Formula	Space group	Case	Functional	Remark	Result
trigonal Mg6ZnAl	P3m1	neutral Mg on the Zn site (Mg_Zn), 72-atom cell	mTASK	-	density of states within about 0.4 eV of the Fermi level 0.307 states/eV per atom
cubic Cu6CrO8	Fm-3m	neutral F in an interstitial position (F_i), 30-atom cell, from the pure elements	PBEsol	-	formation energy -2.46 eV
Sr2CaAu	Cmcm	Y substituting for Ca, 1 in 6	OFR2	-	density of states within about 0.4 eV of the Fermi level 1.029 states/eV per atom
HfZr3S6Se2	P2/m	Lu substituting for Zr (site 3 of 3), 1 in 6	HSE06+D3(BJ)	doubtful	calculated widest gap near the Fermi level 1.307 eV
NbW2ReSe8	Imm2	neutral Re-on-W antisite, 24-atom cell, from the pure elements	HSE06+D3(BJ)	doubtful: it includes the strain energy of another functional's geometry	formation energy 1.52 eV
CrGa2S4	P-3m1	sheet, 1 layer	HSE06	-	calculated band gap 0.00 eV
TaPt2Ni	Pmmn	(100) surface, 4.4 Å film	HSE06	-	density of states within about 0.2 eV of the Fermi level 0.613 states/eV per atom
TaWMo2	Immm	(100) surface, 11.1 Å film	HSE12s	-	density of states within about 0.2 eV of the Fermi level 0.568 states/eV per atom